- melt-quenched amorphous InGaZnO4 (quench rate 270 K/ps), In atom (bonded to 6 O; 2.87 Å from the defect) at an O vacancy holding two H (charge +2; as one H on metal and a hydroxyl; the missing O was bonded to 2 In and 2 Zn; nearest metals Zn at 1.7 Å, Zn at 1.9 Å, In at 2.9 Å, In at 3.4 Å and Ga at 3.5 Å): r²SCAN (remark: such values missed their lab check, which had only other elements; a learned potential made the glass; includes a lasting rearrangement of the glass) ¹¹⁵In NMR quadrupolar coupling parameter C_Q 281 MHz, electric field gradient asymmetry parameter 0.79